Computed values

[MACE-MPA-0 (machine-learned potential)] Mg3BeGe4P8 (C2): energy of mixing ΔE_mix (reference states: MgGeP2 and BeGeP2, both in space group I-42d) = 36.34 meV atom⁻¹